First-principles data

- monoclinic WTi4 in C2/m: EAM (force field) bulk modulus K 137 GPa
- trigonal W5MoN6 in P3m1: PBEsol bulk modulus K 314 GPa